r2SCAN+rVV10 gives the etch step *MoCl2 + *Cl → MoCl3(g) (the Mo is an adatom, and takes Cl from the terrace) on Mo(110) with 0.9×10¹⁴ cm⁻² Cl adsorbed on the terrace (1.12 nm^2 surface supercell) (remark: other bonds change too) a Mo-Cl distance at the transition state (a bond that the reaction forms) of 2.43 Å, a Mo-Cl distance at the transition state (a bond that the reaction breaks, shortest of 3) of 3.43 Å, a Mo-Cl distance at the transition state (a bond that the reaction breaks, longest of 3) of 5.02 Å and a lower bound on the transition state's imaginary frequency of 81 cm-1.